Calculated properties

When Ba<sub>2</sub>ZnO<sub>3</sub> (No. 71) (+1% uniaxial strain along [100]) is calculated with PBEsol+D3(BJ), the CBM effective mass is 0.55 m₀.
When ordered Mg<sub>0.25</sub>Cd<sub>0.25</sub>Zn<sub>0.25</sub>Hg<sub>0.25</sub>Te (No. 25) (+1% uniaxial strain along [010]) is calculated with DFT (r2SCAN), the CBM effective mass is 0.10 m₀.
We ran DFT-PBEsol on NaSr<sub>2</sub>Ca<sub>2</sub>B<sub>3</sub>N<sub>6</sub> (No. 69) and found that its CBM effective mass is 0.38 m₀.
When C<sub>2</sub>As<sub>2</sub>F<sub>12</sub>N<sub>2</sub>Te<sub>4</sub> (No. 14) (at 1 GPa) is calculated with MS0 (remark: doubtful), the CBM effective mass is 2.57 m₀.
We ran DFT-PBEsol on LaHfPO<sub>6</sub> (No. 149) and found that its CBM effective mass is 0.63 m₀.
When Cs<sub>2</sub>ZnSi (No. 63) (-3% biaxial strain in the (001) plane) is calculated with DFT-PBEsol, the CBM effective mass is 0.56 m₀.
When Ba<sub>2</sub>LaTaO<sub>6</sub> (No. 148) (-0.75% uniaxial strain along [1-100]) is calculated with rSCAN (remark: doubtful), the CBM effective mass is 0.76 m₀.
When B1 AlN is calculated with MN12-L, the CBM effective mass is 0.36 m₀.
When TiW<sub>2</sub>S<sub>8</sub> (No. 164) is calculated with rev-vdW-DF2 (remark: doubtful: the gap is so narrow that the bands may be inverted), the CBM effective mass is 1.13 m₀.
When BeGa<sub>2</sub>Te<sub>4</sub> (No. 82) (+2% biaxial strain in the (001) plane, other dimensions held) is calculated with GLLB-SC (remark: doubtful), the CBM effective mass is 0.46 m₀.
When ordered CdSe<sub>0.75</sub>Te<sub>0.25</sub> (No. 8) (+2.4% biaxial strain in the (100) plane) is calculated with mBJ, the CBM effective mass is 0.17 m₀.
We ran DFT (r2SCAN) on MgCd<sub>2</sub>Te<sub>3</sub> (No. 156) and found that its CBM effective mass is 0.12 m₀.